[DFT-r2SCAN] Sb2 Ti8 Zn1 (#12), (001)-oriented surface, thickness t = 6.4 Å: surface energy γ = 1.55 J m⁻²
[vdW-DF-C09] Mn1 Pt2 Zr1 (#119), (100)-oriented surface, thickness t = 7.8 Å (remark: doubtful: it includes the strain energy of another functional's geometry): surface energy γ = 2.72 J m⁻²
[MEAM (force field)] Cu7 Pt5 (#12), (010)-oriented surface, thickness t = 12.1 Å: surface energy γ = 1.66 J m⁻²
[BEEF-vdW] Mg2YAs2 (P-3m1), (0001) surface, 13.7 Å film (remark: doubtful: it includes the strain energy of another functional's geometry): surface energy γ = 0.68 J m⁻²
[r2SCAN+SOC] Au1 Ca2 Sr1 (#99), (110)-oriented surface, thickness t = 8.0 Å (remark: doubtful: it includes the strain energy of another functional's geometry): surface energy γ = 0.52 J m⁻²
[DFT-HSE06] N4 Nb1 Ta1 Ti2 (#139), (100)-oriented surface, thickness t = 4.3 Å (remark: doubtful: it includes the strain energy of another functional's geometry): surface energy γ = 1.30 J m⁻²
[MACE-MPA-0 (machine-learned potential)] Ir3 Ni1 (#139), (100)-oriented surface, thickness t = 5.6 Å: surface energy γ = 2.60 J m⁻²
[rev-vdW-DF2] Au1 Pd4 Sn1 (#12), (100)-oriented surface, thickness t = 12.5 Å (remark: doubtful: it includes the strain energy of another functional's geometry): surface energy γ = 1.65 J m⁻²
[PET-MAD-S 1.6 (machine-learned potential)] In1 Na1 Se2 (#166), (112̄0)-oriented surface, thickness t = 6.0 Å: surface energy γ = 0.53 J m⁻²
[DFT (LDA)] O4 Ti1 W1 (#18), (100)-oriented surface, thickness t = 11.6 Å (remark: doubtful: it includes the strain energy of another functional's geometry): surface energy γ = 1.66 J m⁻²
[MEAM (force field)] Ag3Cu7 (P4mm), (110) surface, 7.7 Å film: surface energy γ = 1.10 J m⁻²
[DFT-HSE06] Ag1 Mg2 Ni1 (#225), (110)-oriented surface, thickness t = 4.5 Å (remark: doubtful: it includes the strain energy of another functional's geometry): surface energy γ = 0.95 J m⁻²
[DFT-PBEsol] Ag1 K2 S4 V1 (#70), (010)-oriented surface, thickness t = 9.6 Å: surface energy γ = 0.26 J m⁻²
[DFT (LDA)] Al2 In1 P2 Sb1 (#156), (112̄0)-oriented surface, thickness t = 4.1 Å (remark: doubtful: it includes the strain energy of another functional's geometry): surface energy γ = 0.55 J m⁻²
[PET-OMAD-S (machine-learned potential)] As3 Cd4 Na1 (#166), (112̄0)-oriented surface, thickness t = 8.9 Å: surface energy γ = 0.50 J m⁻²
[DFT-HSE06] Sc2 Te3 (#167), (0001)-oriented surface, thickness t = 13.2 Å: surface energy γ = 0.02 J m⁻²